Computed values

bismuth at the [11̄0] tilt Σ11 (113) symmetric coincidence-site-lattice grain boundary in FCC Cu, one solute atom per 0.85 nm²
functional: DFT (r2SCAN)
remark: this method missed its lab check
minimum segregation energy over all sites, relative to a substitutional site in bulk Cu (negative if bound): -0.59 eV